1. gas-phase reaction CuCp(NH3) → CuCp + NH3: a collision-limit estimate on r2SCAN-D4//PBE0-D3(BJ) (remark: not checked against measurements) log10 of an upper bound on the high-pressure rate constant in s⁻¹ (200 °C) -2.3, log10 of an upper bound on the high-pressure rate constant in s⁻¹ (300 °C) 0.8, log10 of an upper bound on the high-pressure rate constant in s⁻¹ (400 °C) 3.1
2. gas-phase reaction B(NCO)3 → B(NCO)2 + NCO: a collision-limit estimate on PBE0-D3(BJ) (remark: not checked against measurements) log10 of an upper bound on the high-pressure rate constant in s⁻¹ (200 °C) -40.3, log10 of an upper bound on the high-pressure rate constant in s⁻¹ (300 °C) -29.9, log10 of an upper bound on the high-pressure rate constant in s⁻¹ (400 °C) -22.6
3. gas-phase reaction NbF4(NCO) → NbF4 + NCO: a collision-limit estimate on CCSD(T)//PBE0-D3(BJ) (remark: not checked against measurements) log10 of an upper bound on the high-pressure rate constant in s⁻¹ (200 °C) -22.1, log10 of an upper bound on the high-pressure rate constant in s⁻¹ (300 °C) -14.9, log10 of an upper bound on the high-pressure rate constant in s⁻¹ (400 °C) -9.9
4. the gas-phase reaction SbCl2(OEt) → SbCl2 + OEt: a collision-limit estimate on ωB97M-V//PBE0-D3(BJ) (remark: not checked against measurements) log10 of an upper bound on the high-pressure rate constant in s⁻¹ (200 °C) -13.3, log10 of an upper bound on the high-pressure rate constant in s⁻¹ (300 °C) -7.5, log10 of an upper bound on the high-pressure rate constant in s⁻¹ (400 °C) -3.5
5. the gas-phase reaction BHI2 → BI2 + H: a collision-limit estimate on CCSD(T)//PBE0-D3(BJ) (remark: not checked against measurements) log10 of an upper bound on the high-pressure rate constant in s⁻¹ (200 °C) -29.8, log10 of an upper bound on the high-pressure rate constant in s⁻¹ (300 °C) -21.7, log10 of an upper bound on the high-pressure rate constant in s⁻¹ (400 °C) -15.9
6. gas-phase reaction LaCp3(AsH3) → LaCp3 + AsH3: a collision-limit estimate on CCSD(T)//PBE0-D3(BJ) (remark: not checked against measurements; at the collision or kT/h limit) log10 of an upper bound on the high-pressure rate constant in s⁻¹ (300 °C) 13.1
7. gas-phase reaction Zr(nPr)Cl3 → ZrCl3 + nPr: a collision-limit estimate on r2SCAN-D4//PBE0-D3(BJ) (remark: not checked against measurements) log10 of an upper bound on the high-pressure rate constant in s⁻¹ (200 °C) -9.7, log10 of an upper bound on the high-pressure rate constant in s⁻¹ (300 °C) -4.7, log10 of an upper bound on the high-pressure rate constant in s⁻¹ (400 °C) -1.2
8. gas-phase reaction ZnCl(NEt2) → Zn(NEt2) + Cl: a collision-limit estimate on PBE0-D3(BJ) (remark: not checked against measurements) log10 of an upper bound on the high-pressure rate constant in s⁻¹ (200 °C) -32.3, log10 of an upper bound on the high-pressure rate constant in s⁻¹ (300 °C) -23.6, log10 of an upper bound on the high-pressure rate constant in s⁻¹ (400 °C) -17.6
9. gas-phase reaction NbH5 → NbH4 + H: a collision-limit estimate on ωB97M-V//PBE0-D3(BJ) (remark: not checked against measurements) log10 of an upper bound on the high-pressure rate constant in s⁻¹ (200 °C) -9.4, log10 of an upper bound on the high-pressure rate constant in s⁻¹ (300 °C) -5.0, log10 of an upper bound on the high-pressure rate constant in s⁻¹ (400 °C) -1.9
10. the gas-phase reaction ZnMe2(NMe3) → ZnMe2 + NMe3: a collision-limit estimate on CCSD(T)//PBE0-D3(BJ) (remark: not checked against measurements) log10 of an upper bound on the high-pressure rate constant in s⁻¹ (200 °C) 11.9, log10 of an upper bound on the high-pressure rate constant in s⁻¹ (300 °C) 12.8
11. gas-phase reaction ZrCp2(OtBu)2 → ZrCp2(OtBu) + OtBu: a collision-limit estimate on ωB97M-V//PBE0-D3(BJ) (remark: not checked against measurements) log10 of an upper bound on the high-pressure rate constant in s⁻¹ (200 °C) -23.4, log10 of an upper bound on the high-pressure rate constant in s⁻¹ (300 °C) -15.7, log10 of an upper bound on the high-pressure rate constant in s⁻¹ (400 °C) -10.2
12. gas-phase reaction SiCpF3 → SiF3 + Cp: a collision-limit estimate on ωB97M-V//PBE0-D3(BJ) (remark: not checked against measurements) log10 of an upper bound on the high-pressure rate constant in s⁻¹ (200 °C) -18.7, log10 of an upper bound on the high-pressure rate constant in s⁻¹ (300 °C) -12.0, log10 of an upper bound on the high-pressure rate constant in s⁻¹ (400 °C) -7.3
13. gas-phase reaction Ti(OH) → Ti + OH: a collision-limit estimate on ωB97M-V//PBE0-D3(BJ) (remark: not checked against measurements; a ground state's spin is unsure) log10 of an upper bound on the high-pressure rate constant in s⁻¹ (200 °C) -31.3, log10 of an upper bound on the high-pressure rate constant in s⁻¹ (300 °C) -23.1, log10 of an upper bound on the high-pressure rate constant in s⁻¹ (400 °C) -17.3
14. gas-phase reaction PdBr → Pd + Br: a collision-limit estimate on ωB97M(2)//PBE0-D3(BJ) (remark: not checked against measurements) log10 of an upper bound on the high-pressure rate constant in s⁻¹ (200 °C) -11.7, log10 of an upper bound on the high-pressure rate constant in s⁻¹ (300 °C) -7.3, log10 of an upper bound on the high-pressure rate constant in s⁻¹ (400 °C) -4.1
15. the gas-phase reaction SiHCl3 → SiHCl2 + Cl: a collision-limit estimate on ωB97M-V//PBE0-D3(BJ) (remark: not checked against measurements) log10 of an upper bound on the high-pressure rate constant in s⁻¹ (200 °C) -34.0, log10 of an upper bound on the high-pressure rate constant in s⁻¹ (300 °C) -25.0, log10 of an upper bound on the high-pressure rate constant in s⁻¹ (400 °C) -18.7
16. gas-phase reaction V(NHMe)4 → V(NHMe)3 + NHMe: a collision-limit estimate on ωB97M(2)//PBE0-D3(BJ) (remark: not checked against measurements) log10 of an upper bound on the high-pressure rate constant in s⁻¹ (200 °C) -15.8, log10 of an upper bound on the high-pressure rate constant in s⁻¹ (300 °C) -9.5, log10 of an upper bound on the high-pressure rate constant in s⁻¹ (400 °C) -5.1